Task: estimate the HSE06-D3(BJ)//r2SCAN+rVV10 result for the reaction Si-H* + Hf(MeCp)2Me(OMe) → Si-Hf(MeCp)2(OMe)* + CH4 (ligand exchange on a hydrogen-ended surface) on silicon (100)-(2×1) surface, dimer dangling bonds each saturated by one H (1.18 nm² simulation cell) (remark: not checked against measurements).
Answer: E_ads before reaction (negative = bound) -0.82 eV, reaction energy ΔE, separated reactants → separated products -1.37 eV, reaction energy for the lowest-energy site found, between separated reactants and separated products -1.58 eV and reaction energy from separated reactants to adsorbed products, before desorption -0.91 eV

Task: estimate the HSE06-D3(BJ)//r2SCAN+rVV10 result for the reaction O-Si(OEt)3* + H → O-Si(OEt)2(OCHMe)* + H2 (hydrogen abstraction by a radical; following O-H* + Si(OEt)4 → O-Si(OEt)3* + EtOH; the grafted Si is bonded to one O of the surface) on α-cristobalite SiO2(101) slab with 4.9 single Si–OH groups per square nanometer of surface (computational cell spanning 1.63 nm^2) (remark: not checked against measurements; no other adsorption site was searched).
Answer: adsorption energy E_ads of the reactant (negative = exothermic) 0.03 eV

Task: estimate the rev-vdW-DF2//r2SCAN+rVV10 result for the etch step (*Si)2(*SiH)GeH + Cl2(g) → (*Si)2GeHCl + *SiHCl (Cl2 breaking the Ge-Si dimer bond) on Si0.5Ge0.5(100)(2×1) with one H per dimer atom (reactant-state bonds at one Ge centre: r(Ge–H) = 1.54 Å, r(Ge–Si) = 2.40/2.41/2.44 Å, cell area = 1.22 nm²) (remark: not checked against measurements; one random arrangement of the alloy).
Answer: E_ads before reaction (negative = bound) -0.26 eV, reaction energy referenced to the separated reactants -2.95 eV and reaction energy from the separated reactants to the product, at the best site found -3.10 eV

Task: estimate the r2SCAN+rVV10 result for the reaction N-H* + MoF6 → N-MoF5* + HF (first ligand exchange) on NH2/NH-terminated β-Si3N4(0001) (6.0 NH2 nm⁻², 6.0 NH nm⁻²) (1.50 nm² simulation cell) (remark: not checked against measurements).
Answer: E_ads before reaction (negative = bound) -1.08 eV